At the r²SCAN level, Li₂BaSiS₄ [I4̄2m] shows a TDDFT reflectance at 58.4 nm of 10.2 %, a TDDFT reflectance at 30.4 nm of 0.30 %, a TD-DFT optical penetration depth δp at λ = 58.4 nm of 12.3 nm and a TD-DFT optical penetration depth δp at λ = 30.4 nm of 160.1 nm. At the LDA level, vanadium diphosphide (VP₂) [C2/m] shows a TDDFT reflectance at 58.4 nm of 35.5 %, a TDDFT reflectance at 30.4 nm of 0.19 %, a TD-DFT optical penetration depth δp at λ = 58.4 nm of 12.7 nm and a TD-DFT optical penetration depth δp at λ = 30.4 nm of 41.1 nm. According to r²SCAN, ReRuOs₂ [P6̄m2] has a TDDFT reflectance at 58.4 nm of 42.0 %, a TDDFT reflectance at 30.4 nm of 1.01 %, a TD-DFT optical penetration depth δp at λ = 58.4 nm of 3.6 nm and a TD-DFT optical penetration depth δp at λ = 30.4 nm of 23.3 nm. At the r²SCAN level, LiNbIr₈ [Cm] shows a TDDFT reflectance at 58.4 nm of 30.1 %, a TDDFT reflectance at 30.4 nm of 2.95 %, a TD-DFT optical penetration depth δp at λ = 58.4 nm of 4.1 nm and a TD-DFT optical penetration depth δp at λ = 30.4 nm of 11.1 nm. According to r²SCAN, IrO2 [P42/mnm] has a TDDFT reflectance at 58.4 nm of 13.1 %, a TDDFT reflectance at 30.4 nm of 2.47 %, a TD-DFT optical penetration depth δp at λ = 58.4 nm of 6.5 nm and a TD-DFT optical penetration depth δp at λ = 30.4 nm of 11.2 nm. According to r²SCAN, ReRuOs [Ama2] has a TDDFT reflectance at 58.4 nm of 42.0 %, a TDDFT reflectance at 30.4 nm of 0.86 %, a TD-DFT optical penetration depth δp at λ = 58.4 nm of 3.7 nm and a TD-DFT optical penetration depth δp at λ = 30.4 nm of 23.7 nm.